DFT results

formula  symmetry  method  mean atomic volume [Å³/atom]
RbYSTe  R3m  DFT (r2SCAN)  32.1